Formula & Symmetry & Theory & Result \\
\hline
Ca3Au8Si3 & C2/m & r2SCAN & elastic constant C11 115 GPa; elastic constant C12 70.5 GPa; elastic constant C13 58.1 GPa; elastic constant C22 162 GPa; elastic constant C23 81.8 GPa; elastic constant C33 128 GPa \\
La4SbSe3 & I4/mmm & r2SCAN+rVV10 & elastic constant C11 171 GPa; elastic constant C12 17.9 GPa; elastic constant C13 18.0 GPa; elastic constant C33 178 GPa; elastic constant C44 20.5 GPa; elastic constant C66 20.5 GPa \\